DFT results

1. gold tin antimonide AuSnSb (space group #216): DFT-r2SCAN theoretical bandgap energy 0.00 eV
2. intermetallic Ca3AgIn2 (space group #123), (110) surface plane, 10.5 Å thick: DFT-HSE06 theoretical bandgap energy 0.00 eV
3. actinium lanthanum sulfide AcLaS4, (010) film, film thickness ~8 Å, plane indexed on the ordered lattice, Y replacing the outermost Ac atoms: DFT-HSE06 theoretical bandgap energy 2.19 eV
4. intermetallic SrMg2Zn2 (space group #139), (100) surface plane, 8.8 Å thick: HSEsol theoretical bandgap energy 0.00 eV
5. CuLi4NCl2 (space group #71), (100) surface plane, 3.6 Å thick: DFT-HSE06 theoretical bandgap energy 2.96 eV
6. bismuth bromide BiBr3 (space group #148): HSE06+D3(BJ) theoretical bandgap energy 3.50 eV
7. MgYAuCu (space group F-43m): DFT-HSE06 theoretical bandgap energy 0.00 eV
8. La4N2O3 (space group #12), (010) surface plane, 5.5 Å thick: HSE12 theoretical bandgap energy 2.02 eV